First-principles data

compound  symmetry  system  theory  result  observed
FeSi-type AuBe  -  substitutional indium on the gold site (InAu), 1 of 16 replaced  GGA-PBEsol  a 4.679 Å; average bond length at the dopant site (7 nearest neighbors) 2.698 Å; volumetric strain based on volume per atom 1.229 %  -
HfNbN2  P3m1, trigonal  substitutional tantalum on the hafnium site (TaHf), 1 of 9 replaced  GGA-PBEsol  a 3.016 Å; c-axis length 5.498 Å; average bond length at the dopant site (6 nearest neighbors) 2.216 Å; volumetric strain based on volume per atom -0.490 %  -
PdNi2  P-3m1, trigonal  -  GGA-PBE  a 2.641 Å; c-axis length 6.261 Å; ρ_calc 9.824 g/cc; average nearest-neighbor distance ⟨dNN⟩ 2.513 Å; smallest interatomic separation 2.449 Å  -
CuSn4  Ccce  -  GGA-PBEsol  a 6.288 Å; b lattice parameter 11.82 Å; c-axis length 6.279 Å; ρ_calc 7.661 g/cc; average nearest-neighbor distance ⟨dNN⟩ 2.754 Å; mean Cu–neighbor distance (8 nearest neighbors) 2.762 Å  -
purple gold (Al2Au)  -  -  GGA-PBEsol  a 6.002 Å; ρ_calc 7.710 g/cc; average nearest-neighbor distance ⟨dNN⟩ 2.599 Å; smallest interatomic separation 2.599 Å  a = 5.998 Å (fluorite), density 7.5 g/cm³ (C1)
Sn2S2SeTe  P3m1, trigonal  substitutional arsenic on the sulfur site (AsS) (site 3 of 4), 1 of 12 replaced  PBE+D3(BJ)  a 3.794 Å; c-axis length 24.16 Å; average bond length at the dopant site (3 nearest neighbors) 2.693 Å; volumetric strain based on volume per atom -0.057 %  -
ZrSnO4  P-3m1  -  PBE+D3(BJ)  a 3.246 Å; c-axis length 9.136 Å  -
Fe  I4/mmm  -  GGA-PBE  a 2.418 Å; c-axis length 3.687 Å  -
KBBF (KBe2BO3F2)  R32  Si substituting for B, 1 in 4  GGA-PBE  a 4.505 Å; c-axis length 19.68 Å; average bond length at the dopant site (3 nearest neighbors) 1.642 Å; volumetric strain based on volume per atom 3.054 %  -
TiTaSi4  Amm2, orthorhombic  -  r²SCAN  a 3.578 Å; b lattice parameter 3.534 Å; c-axis length 13.71 Å  -
Hf3ZrSe8  P-3m1, trigonal  -  PBE+D3(BJ)  a 3.719 Å; c-axis length 24.28 Å  -
In3AlO6  R3, rhombohedral  substitutional germanium on the indium site (GeIn) (site 3 of 3), 16.7% Ge-doped  r²SCAN  a 5.306 Å; c-axis length 14.00 Å; average bond length at the dopant site (6 nearest neighbors) 2.088 Å; volumetric strain based on volume per atom -1.655 %  -